{"formula": "AlCuCOCl4", "sg": "P-1", "case": "uniaxial [100] strain of +1%, laterally clamped", "xc": "HSE06+D3(BJ)", "remark": "doubtful: the cell may not be fully relaxed", "calculated minimum direct band gap [eV]": 5.564}